First-principles data

Compound, Space group, Functional, Result
Ba2PdCu, R3m, r²SCAN+rVV10, width of hyperbolic range 0.00 eV; mean interband ε2 from 800 to 2500 nm 17
La3Pd2Sn4, C2/m, r²SCAN, mean Bader basin volume (La) 24.3 Å³; mean Bader basin volume (Pd) 22.9 Å³; mean Bader basin volume (Sn) 30.3 Å³